Simulation summary

At the PBEsol level, GeSi₂ (P3̄m1, #164) shows a modulus of rigidity (Hill average) of 58.90 GPa, a polycrystalline Young's modulus (Hill) of 143.7 GPa, an elastic constant C11 of 172.2 GPa, an elastic constant C12 of 47.15 GPa and an elastic constant C13 of 37.66 GPa. At the r2SCAN level, Sn₂GeSi₅ (Cmm2, #35) (remark: doubtful) shows a me* of 0.32 m_e. At the MACE-MPA-0 (machine-learned potential) level, Ga₃Al₂PAs₄ (R3m, #160) shows an enthalpy of formation of -0.42 eV per atom. According to GFN1-xTB (tight binding), GeSi₇C₈ (P3m1, #156) (+1% [0001] uniaxial strain) has a me* of 0.60 m_e. According to r2SCAN, CdGePSb (R3m, #160) (using the CdGePAs cell parameters) has an average electron speed at the Fermi level of 4.116 10⁵ m/s. At the GFN1-xTB (tight binding) level, SnSi3C4 (Amm2) (+1.6% uniaxial strain along [100]) shows a mh* (harmonic average over directions) of 0.822 m_e, a strain-induced change in total energy of 3.163 meV/atom and a uniaxial stress (tension positive) of 5.406 GPa. According to r2SCAN, WMoN₂ (Cc, #9) has a volume of 10.2 Å^3/atom. According to PBE, cubic perovskite AlBiO₃ (Pm3̄m, #221) has an isotropic Poisson ratio (VRH) of 0.246, a longitudinal sound speed in the polycrystalline material of 6.298 km/s, a polycrystalline shear wave velocity of 3.656 km/s and a Debye temperature (elastic) of 544.4 K. At the GW (G₀W₀@PBE) level, In₂SeS (P6̄m2, #187) shows a calculated band gap Eg of 1.03 eV. At the PBE level, Ti₃Se₄Te₂ (P3̄m1, #164) (remark: doubtful) shows an electronic density of states near the Fermi level (within about 0.2 eV) of 0.377 states/eV per atom. According to PET-OMat-S (machine-learned potential), Ti₄NiCu₃Al₄ (Pm, #6) (remark: without LO-TO splitting) has a highest Γ-point phonon frequency of 503 1/cm. At the LDA+U level, cubic ZnTe shows an isotropic Poisson ratio (VRH) of 0.296, a longitudinal sound speed in the polycrystalline material of 3.894 km/s, a polycrystalline shear wave velocity of 2.096 km/s and a Debye temperature (elastic) of 232.9 K. Measurements on it find a Poisson's ratio of 0.3, a longitudinal speed of sound of 3.8 km/s (298 K) and a Debye temperature of 222 K.